First-principles data

Task: estimate the PBEsol result for Ti2NbSi [Cmcm].
Answer: net magnetization 0.00 μB per atom

Measurements on Fe0.625Ni0.375 (alloy) find a saturation moment per atom of 1.914 μB (2 K, mean moment, mainly fcc).
Q: What does r²SCAN give for tetragonal Fe$_{5}$Ni$_{3}$ [#123]?
A: The net magnetization is 2.04 μB per atom.

Task: estimate the r2SCANh result for monoclinic Al$_{7}$Ga$_{16}$In$_{8}$O$_{48}$Sb [#5].
Answer: net magnetization 0.00 μB per atom

Q: What does r²SCAN give for cubic O$_{3}$Pr$_{2}$ [#206] (remark: 4f moments left out)?
A: The net magnetization is 0.00 μB per atom.

Task: estimate the r²SCAN result for HoNiCu₄ [P6̄m2] (remark: 4f moments left out).
Answer: net magnetization 0.00 μB per atom

Q: What does r²SCAN give for rhombohedral Ga$_{8}$N$_{3}$Ti$_{12}$ [#155]?
A: The net magnetization is 0.00 μB per atom.

Q: What does PBEsol give for rhombohedral In$_{2}$N$_{3}$Ti$_{5}$ [#166]?
A: The net magnetization is 0.00 μB per atom.

Task: estimate the r²SCAN result for Y16CoW7O48 [P1] (remark: the magnetic order is undecided).
Answer: net magnetization 0.04 μB per atom

Task: estimate the HSEsol result for Ag2O3 [Fdd2].
Answer: net magnetization 0.00 μB per atom

Q: What does r2SCAN+U give for Sr15Cu8ScO24 [C2]?
A: The net magnetization is 0.02 μB per atom.

Task: estimate the r2SCAN+rVV10 result for rhombohedral AlSeSi [#166].
Answer: net magnetization 0.00 μB per atom

Q: What does r2SCAN+rVV10 give for tetragonal GaLiSe$_{4}$Zn$_{2}$ [#82]?
A: The net magnetization is 0.00 μB per atom.

Task: estimate the r²SCAN result for tetragonal Hf$_{5}$ScSi$_{4}$ [#83].
Answer: net magnetization 0.08 μB per atom

Task: estimate the r2SCAN+rVV10 result for monoclinic INaO$_{6}$Pb$_{2}$ [#14].
Answer: net magnetization 0.00 μB per atom

Task: estimate the r2SCAN+rVV10 result for monoclinic CdHg$_{2}$Se$_{3}$ [#9].
Answer: net magnetization 0.00 μB per atom

Task: estimate the r2SCAN+rVV10 result for Y4CuTe3 [R-3m].
Answer: net magnetization 0.00 μB per atom